First-principles data

r2SCAN meta-GGA run on LaCoN3 (P4bm) (remark: the magnetic order is undecided) finished: maximum magnetic moment on an individual atom = 1.24 μB, μ_0M = 0.00 T, absolute spin polarisation at the Fermi level = 0.00 %
r2SCAN meta-GGA run on Fe2Pd5 (C2/c, #15) finished: maximum magnetic moment on an individual atom = 3.48 μB, μ_0M = 0.96 T, absolute spin polarisation at the Fermi level = 66 %, energy by which FM order is favored over the best competing order = 47 meV per magnetic atom
r2SCAN meta-GGA run on BCe2Pt8 (Amm2, #38) (remark: the magnetic order is undecided) finished: maximum magnetic moment on an individual atom = 0.80 μB, μ_0M = 0.10 T, absolute spin polarisation at the Fermi level = 47 %, energy by which FM order is favored over the best competing order = 1 meV per magnetic atom
r2SCAN meta-GGA run on IrO7Y3 (Cmcm, #63) finished: maximum magnetic moment on an individual atom = 0.86 μB, μ_0M = 0.00 T, energy by which FM order is favored over the best competing order = -29 meV per magnetic atom
r2SCAN meta-GGA run on Mn7Ti5 (P-3m1, #164) finished: maximum magnetic moment on an individual atom = 2.64 μB, μ_0M = 0.51 T, absolute spin polarisation at the Fermi level = 6 %
r2SCAN meta-GGA run on Al3RuSc2 (P63/mmc, #194) (remark: the magnetic order is undecided) finished: maximum magnetic moment on an individual atom = 0.13 μB, μ_0M = 0.05 T, absolute spin polarisation at the Fermi level = 21 %, energy by which FM order is favored over the best competing order = 1 meV per magnetic atom
r²SCAN+U run on Ca2CuO8P2 (P-1, #2) finished: maximum magnetic moment on an individual atom = 0.72 μB, μ_0M = 0.00 T, energy by which FM order is favored over the best competing order = -10 meV per magnetic atom
r²SCAN+U run on Li4Mn3O10Ti2 (P-1, #2) finished: maximum magnetic moment on an individual atom = 4.14 μB, μ_0M = 0.00 T, energy by which FM order is favored over the best competing order = -25 meV per magnetic atom
r²SCAN+rVV10 run on BFeHo (P4/nmm, #129) (remark: 4f moments left out; the magnetic order is undecided) finished: maximum magnetic moment on an individual atom = 1.78 μB, μ_0M = 0.42 T, absolute spin polarisation at the Fermi level = 32 %, energy by which FM order is favored over the best competing order = -1 meV per magnetic atom
r2SCAN meta-GGA run on AsFe4Ge3 (Pm, #6) finished: maximum magnetic moment on an individual atom = 2.22 μB, μ_0M = 0.00 T, absolute spin polarisation at the Fermi level = 0.00 %, energy by which FM order is favored over the best competing order = -21 meV per magnetic atom
r2SCAN meta-GGA run on Al2Ce2Co15 (R-3m, #166) finished: maximum magnetic moment on an individual atom = 1.83 μB, μ_0M = 1.02 T, absolute spin polarisation at the Fermi level = 52 %
r2SCAN meta-GGA run on CoRu2Sc3 (Cmmm, #65) finished: maximum magnetic moment on an individual atom = 1.22 μB, μ_0M = 0.00 T, absolute spin polarisation at the Fermi level = 0.00 %, energy by which FM order is favored over the best competing order = -80 meV per magnetic atom